Simulation summary

With LAK with a full core hole on r²SCAN geometries, we obtain for an O atom (neighbours Ga at 2.00 Å (which has 5 O), In at 2.11 Å (6 O), In at 2.16 Å (6 O), In at 2.21 Å (5 O)) in a-In-Ga-O (cation ratio In:Ga = 2:1) (quenched, defect-free, sample ID 7, 1 eV broadening applied, energy calibrant: measured ZnO peak) (remark: not checked against measurements; a learned potential made the glass) a peak cross-section of the O K-edge absorption (1st of 3 peaks) of 0.91 Mb, a peak cross-section of the O K-edge absorption (2nd of 3 peaks) of 0.68 Mb and a peak cross-section of the O K-edge absorption (3rd of 3 peaks) of 0.82 Mb.

With LAK with a full core hole on r²SCAN geometries, we obtain for an O atom (neighbours Zn at 1.96 Å (which has 5 O), Zn at 2.01 Å (4 O), Zn at 2.09 Å (4 O), In at 2.13 Å (5 O)) in a-InGaZnO₄ (cooling rate 3 K/ps) (quenched, defect-free, sample ID 7, 1 eV broadening applied, energy calibrant: measured ZnO peak) (remark: not checked against measurements; a learned potential made the glass) a peak cross-section of the O K-edge absorption (1st of 4 peaks) of 1.34 Mb, a peak cross-section of the O K-edge absorption (2nd of 4 peaks) of 0.73 Mb, a peak cross-section of the O K-edge absorption (3rd of 4 peaks) of 0.56 Mb and a peak cross-section of the O K-edge absorption (4th of 4 peaks) of 0.37 Mb.

With LAK with a full core hole on r²SCAN geometries, we obtain for an O atom (neighbours Zn at 1.89 Å (which has 4 O), Zn at 1.92 Å (4 O), Zn at 1.95 Å (4 O), Zn at 2.39 Å (5 O)) in amorphous In-Zn oxide (In:Zn = 1:5) (defect-free, quenched sample 2, 1 eV broadening, energy scale calibrated to ZnO's measured peak) (remark: not checked against measurements; a learned potential made the glass) a peak cross-section of the O K-edge absorption (1st of 2 peaks) of 0.75 Mb and a peak cross-section of the O K-edge absorption (2nd of 2 peaks) of 1.02 Mb.

Calculations on an O atom (of a hydroxyl; neighbours Ga at 1.91 Å (which has 4 O), Zn at 2.19 Å (4 O), In at 2.37 Å (6 O); H at 0.989 Å; 0.99 Å from the defect) at interstitial H (charge +1; as a hydroxyl; nearest metals Ga at 2.3 Å, Zn at 2.3 Å, Ga at 2.4 Å, Ga at 2.5 Å and In at 2.8 Å) in a-In–Ga–Zn–O with cation ratio In:Ga:Zn = 1:4:1 (spectral broadening 1 eV, measured ZnO peak used as the energy calibration standard) with r²SCAN with half a core hole (remark: not checked against measurements; a learned potential made the glass) yield a peak cross-section of the O K-edge absorption (1st of 2 peaks) of 1.10 Mb and a peak cross-section of the O K-edge absorption (2nd of 2 peaks) of 1.61 Mb.

With LAK with a full core hole on r²SCAN geometries, we obtain for an O atom (neighbours In at 2.13 Å (which has 6 O), In at 2.13 Å (4 O), In at 2.17 Å (5 O), In at 2.39 Å (6 O); 2.36 Å from the defect) at an O vacancy (charge 0; the missing O was bonded to 3 In; nearest metals In at 1.6 Å, In at 2.0 Å, In at 2.1 Å, Zn at 3.6 Å and Zn at 3.6 Å) in amorphous In-Zn oxide (In:Zn = 2:1) (1 eV broadening, energy scale calibrated to ZnO's measured peak) (remark: not checked against measurements; a learned potential made the glass) a peak cross-section of the O K-edge absorption (1st of 2 peaks) of 0.87 Mb and a peak cross-section of the O K-edge absorption (2nd of 2 peaks) of 0.74 Mb.

With LAK with a full core hole on r²SCAN geometries, we obtain for an O atom (neighbours Ga at 1.87 Å (which has 4 O), Ga at 1.97 Å (4 O), In at 2.27 Å (5 O), In at 2.47 Å (6 O); 1.48 Å from the defect) at an O vacancy (charge +2; the missing O was bonded to 3 Ga; nearest metals Ga at 1.6 Å, Ga at 2.0 Å, Ga at 2.1 Å, In at 2.9 Å and Ga at 3.6 Å) in a-In-Ga-O (cation ratio In:Ga = 1:5) (spectral broadening 1 eV, measured ZnO peak used as the energy calibration standard) (remark: not checked against measurements; a learned potential made the glass) a peak cross-section of the O K-edge absorption (1st of 3 peaks) of 1.65 Mb, a peak cross-section of the O K-edge absorption (2nd of 3 peaks) of 0.64 Mb and a peak cross-section of the O K-edge absorption (3rd of 3 peaks) of 0.58 Mb.

Calculations on an O atom (neighbours Zn at 2.00 Å (which has 5 O), In at 2.11 Å (6 O), In at 2.15 Å (5 O), In at 2.28 Å (6 O)) in a-In–Ga–Zn–O with cation ratio In:Ga:Zn = 5:1:6 (quenched, defect-free, sample ID 5, 1 eV broadening applied, energy calibrant: measured ZnO peak) with LAK with a full core hole on r²SCAN geometries (remark: not checked against measurements; a learned potential made the glass) yield a peak cross-section of the O K-edge absorption (1st of 3 peaks) of 1.12 Mb, a peak cross-section of the O K-edge absorption (2nd of 3 peaks) of 0.70 Mb and a peak cross-section of the O K-edge absorption (3rd of 3 peaks) of 0.44 Mb.

Calculations on an O atom (neighbours Ga at 1.85 Å (which has 4 O), Zn at 1.91 Å (4 O), Zn at 1.98 Å (3 O); 2.44 Å from the defect) at an O vacancy (charge 0; the missing O was bonded to 1 Ga and 3 Zn; nearest metals Zn at 1.3 Å, Zn at 1.6 Å, Zn at 1.8 Å, Ga at 2.3 Å and Zn at 3.3 Å) in a-Ga-Zn-O (cation ratio Ga:Zn = 1:5) (spectral broadening 1 eV, measured ZnO peak used as the energy calibration standard) with r²SCAN with half a core hole (remark: not checked against measurements; a learned potential made the glass) yield a peak cross-section of the O K-edge absorption (1st of 2 peaks) of 1.24 Mb and a peak cross-section of the O K-edge absorption (2nd of 2 peaks) of 0.52 Mb.

Calculations on an O atom (neighbours Ga at 1.89 Å (which has 3 O), Ga at 1.98 Å (5 O), Ga at 2.06 Å (5 O); 3.02 Å from the defect) at an O vacancy (charge 0; the missing O was bonded to 3 Ga and 1 Zn; nearest metals Ga at 1.4 Å, Ga at 1.8 Å, Zn at 2.6 Å, Ga at 2.8 Å and Ga at 3.5 Å) in amorphous Ga-Zn oxide (Ga:Zn = 5:1) (1 eV broadening, energy scale calibrated to ZnO's measured peak) with r²SCAN with a full core hole (remark: not checked against measurements; a learned potential made the glass; includes a lasting rearrangement of the glass) yield a peak cross-section of the O K-edge absorption (1st of 3 peaks) of 0.92 Mb, a peak cross-section of the O K-edge absorption (2nd of 3 peaks) of 1.05 Mb and a peak cross-section of the O K-edge absorption (3rd of 3 peaks) of 0.37 Mb.

Calculations on an O atom (neighbours Ga at 1.88 Å (which has 5 O), In at 2.11 Å (6 O), In at 2.14 Å (6 O), In at 2.43 Å (6 O)) in amorphous In-Ga oxide (In:Ga = 1:2) (defect-free, quenched sample 4, 1 eV broadening, energy scale calibrated to ZnO's measured peak) with LAK with a full core hole on r²SCAN geometries (remark: not checked against measurements; a learned potential made the glass) yield a peak cross-section of the O K-edge absorption (1st of 3 peaks) of 1.21 Mb, a peak cross-section of the O K-edge absorption (2nd of 3 peaks) of 0.63 Mb and a peak cross-section of the O K-edge absorption (3rd of 3 peaks) of 0.44 Mb.

Calculations on an O atom (neighbours Ga at 1.82 Å (which has 4 O), Ga at 1.84 Å (4 O), Zn at 2.09 Å (5 O)) in a-In–Ga–Zn–O with cation ratio In:Ga:Zn = 2:3:1 (quenched, defect-free, sample ID 5, 1 eV broadening applied, energy calibrant: measured ZnO peak) with r²SCAN with a full core hole (remark: not checked against measurements; a learned potential made the glass) yield a peak cross-section of the O K-edge absorption (1st of 4 peaks) of 1.18 Mb, a peak cross-section of the O K-edge absorption (2nd of 4 peaks) of 0.76 Mb, a peak cross-section of the O K-edge absorption (3rd of 4 peaks) of 0.54 Mb and a peak cross-section of the O K-edge absorption (4th of 4 peaks) of 0.45 Mb.

Calculations on an O atom (neighbours Zn at 1.97 Å (which has 4 O), Zn at 2.01 Å (4 O), In at 2.15 Å (6 O), Zn at 2.20 Å (4 O); 3.18 Å from the defect) at an O vacancy (charge 0; the missing O was bonded to 2 In and 2 Zn; nearest metals In at 1.7 Å, Zn at 2.1 Å, Zn at 2.4 Å, In at 2.6 Å and Zn at 3.2 Å) in a-In-Zn-O (cation ratio In:Zn = 1:2) (spectral broadening 1 eV, measured ZnO peak used as the energy calibration standard) with LAK with a full core hole on r²SCAN geometries (remark: not checked against measurements; a learned potential made the glass; it may ionize in a larger cell) yield a peak cross-section of the O K-edge absorption (1st of 4 peaks) of 0.94 Mb, a peak cross-section of the O K-edge absorption (2nd of 4 peaks) of 0.63 Mb, a peak cross-section of the O K-edge absorption (3rd of 4 peaks) of 0.78 Mb and a peak cross-section of the O K-edge absorption (4th of 4 peaks) of 0.44 Mb.

Calculations on an O atom (neighbours Ga at 1.87 Å (which has 5 O), Zn at 2.02 Å (4 O), Zn at 2.03 Å (5 O), In at 2.20 Å (6 O)) in a-In–Ga–Zn–O with cation ratio In:Ga:Zn = 3:2:1 (quenched, defect-free, sample ID 1, 1 eV broadening applied, energy calibrant: measured ZnO peak) with LAK with a full core hole on r²SCAN geometries (remark: not checked against measurements; a learned potential made the glass) yield a peak cross-section of the O K-edge absorption (1st of 4 peaks) of 0.87 Mb, a peak cross-section of the O K-edge absorption (2nd of 4 peaks) of 0.98 Mb, a peak cross-section of the O K-edge absorption (3rd of 4 peaks) of 0.96 Mb and a peak cross-section of the O K-edge absorption (4th of 4 peaks) of 0.40 Mb.

With r²SCAN with a full core hole, we obtain for an O atom (neighbours Ga at 1.84 Å (which has 4 O), Ga at 1.88 Å (4 O), Ga at 1.96 Å (5 O)) in a-Ga-Zn-O (cation ratio Ga:Zn = 1:2) (quenched, defect-free, sample ID 5, 1 eV broadening applied, energy calibrant: measured ZnO peak) (remark: not checked against measurements; a learned potential made the glass) a peak cross-section of the O K-edge absorption (1st of 2 peaks) of 1.38 Mb and a peak cross-section of the O K-edge absorption (2nd of 2 peaks) of 0.97 Mb.